MgAu2Al (P63/mmc, #194); HSE; mean density of states in a window of roughly ±0.2 eV centred on E_F: 0.187 states/eV per atom; arithmetic mean of the Voigt and Reuss shear moduli: 49.08 GPa; E_Hill: 127.7 GPa; single-crystal elastic constant C11: 183.7 GPa; single-crystal elastic constant C12: 84.74 GPa; single-crystal elastic constant C13: 62.76 GPa
NaTlTe2 (P-4m2, #115); PBEsol+D3(BJ); ΔH_f: -0.2 eV/atom
Al2Se5 (C2/m, #12), -2% uniaxial strain parallel to [010]; rVV10; frequency of the lowest Γ-point optical mode (negative values denote imaginary frequencies): 32.78 cm^-1
Ca2CdTeO6 (Fm-3m, #225); HSE; calculated density: 5.136 g/cm³; average nearest-neighbor distance ⟨d_NN⟩: 2.116 angstrom; a: 8.134 angstrom; average of the 12 shortest interatomic distances from the Ca site: 2.880 angstrom
LaPt2Cd2 (I4/mmm, #139), in the LaPt2Sn2 lattice; rev-vdW-DF2; theoretical VBM–CBM gap: 0.0 eV
NbAgRu (P63/mmc, #194); GGA-PBEsol; mean density of states in a window of roughly ±0.2 eV centred on E_F: 1.222 states/eV per atom
NbTa2C2 (R-3m); SG4; mean density of states in a window of roughly ±0.2 eV centred on E_F: 0.316 states/eV per atom
Rb2PdF3Cl (Amm2, #38), +2.25% shear deformation between [001] and [010]; r²SCAN; theoretical VBM–CBM gap: 2.0 eV
LaRuRhAs2 (I-4m2, #119); GGA-PBEsol; ΔH_f: -0.9 eV/atom
CsKSeF6 (P312, #149); PET-MAD-S 1.6+D3(BJ) (machine-learned potential); frequency of the lowest Γ-point optical mode (negative values denote imaginary frequencies): -59.52 cm^-1
Cu2CrInO4 (C2/m, #12); AM05 (remark: not the ground state); net magnetic moment μ: 0.0 Bohr magnetons per atom
TiNiCuIn (F-43m, #216); rSCAN; atomic volume: 14 A^3/atom